First-principles data

crystal; space group; system; experiment; theory; formation energy from the elements [eV/atom]
YPd5Al2; I4/mmm, no. 139; -; -; DFT (r2SCAN); -0.96
rutile ZnF2; P42/mnm; no spin; ZnF2 (P42/mnm): formation enthalpy = -764.4 kJ/mol (298 K, fluorine bomb calorimetry); r2SCAN+rVV10; -2.62
Ba5(BO3)3(CN); C2221, no. 20; -; -; hybrid DFT (HSE06); -2.57
MgHgO2; R-3m; -; -; DFT (r2SCAN); -1.69